Simulation summary

| Formula | System | Functional | Remark | Electromechanical coupling kt² [%] |
|---|---|---|---|---|
| wurtzite Al0.75Sc0.25N with 4.17% Ca and 4.17% Zr on the cation sublattice | fully relaxed, single Al32Sc12Zr2Ca2N48 SQS | HSE06 | the same calculation in r2SCAN+rVV10 missed its lab check | 17.4 |
| wurtzite AlN with 4.17% Li and 8.33% Hf on the cation sublattice | fully relaxed, single Al42Hf4Li2N48 SQS | r²SCAN | the same calculation in r2SCAN+rVV10 missed its lab check | 9.7 |
| wurtzite AlN with 25% Be and 25% Si on the cation sublattice | fully relaxed, single Al24Be12Si12N48 SQS | GGA-PBEsol | the same calculation in r2SCAN+rVV10 missed its lab check | 4.0 |
| w-Ga0.75Sc0.25N with mutually compensating cation and nitrogen vacancies (2.08% and 2.08% of the respective sublattices) | fully relaxed, single Ga35Sc12N47 SQS | r²SCAN | not checked against measurements | 5.7 |
| wurtzite Al0.75Sc0.25N with Mg on 2.08% of the cation sites and Si on 2.08% of the cation sites | stress-free, one quasi-random Al34Sc12SiMgN48 cell | r²SCAN+rVV10 | this method missed its lab check | 15.1 |
| wurtzite Al0.75Sc0.25N with Zn on 4.17% of the cation sites and O on 4.17% of the anion sites | stress-free, one quasi-random Al34Sc12Zn2N46O2 cell | GGA-PBEsol | the same calculation in r2SCAN+rVV10 missed its lab check | 17.8 |
| wurtzite AlN with 16.7% Ca and 16.7% Zr on the cation sublattice | (0001) film, biaxial strain ε = -1%, one quasi-random cation arrangement in an Al32Ca8Zr8N48 cell | r²SCAN | the same calculation in r2SCAN+rVV10 missed its lab check | 7.4 |
| wurtzite GaN with Y on 16.7% of the cation sites | (0001) film at +1% biaxial strain, one quasi-random Ga40Y8N48 cell | r²SCAN | not checked against measurements | 6.8 |
| wurtzite AlN with B on 16.7% of the cation sites and Gd on 16.7% of the cation sites | stress-free, one quasi-random Al32B8Gd8N48 cell | LDA | the same calculation in r2SCAN+rVV10 missed its lab check | 9.1 |
| wurtzite GaN with 8.33% Li and 8.33% Ta on the cation sublattice | fully relaxed, single Ga40Li4Ta4N48 SQS | LDA | not checked against measurements | 2.1 |
| wurtzite GaN with 16.7% Be and 16.7% Sn on the cation sublattice | fully relaxed, single Ga32Be8Sn8N48 SQS | r²SCAN | not checked against measurements | 1.7 |
| hexagonal wurtzite AlN containing yttrium on 8.33% of cation sites, arranged as whole columns along [0001] | supercell of Al44Y4N48, σij = 0 for all components | r²SCAN+rVV10 | this method missed its lab check | 7.0 |
| wurtzite GaN with 25% Ca and 25% Si on the cation sublattice | fully relaxed, single Ga24Ca12Si12N48 SQS | GGA-PBEsol | not checked against measurements | 5.5 |
| wurtzite GaN with In on 8.33% of the cation sites | (0001) film at +3% biaxial strain, one quasi-random Ga44In4N48 cell | r²SCAN | not checked against measurements | 4.0 |
| Al-substituted wurtzite Ga0.75Sc0.25N (25% cation-site substitution) | fully relaxed, single Ga24Sc12Al12N48 SQS | r²SCAN | not checked against measurements | 8.8 |
| Sc-substituted wurtzite GaN (41.7% cation-site substitution) | (0001) film, biaxial strain ε = -1%, one quasi-random cation arrangement in a Ga28Sc20N48 cell | r²SCAN | not checked against measurements | 7.5 |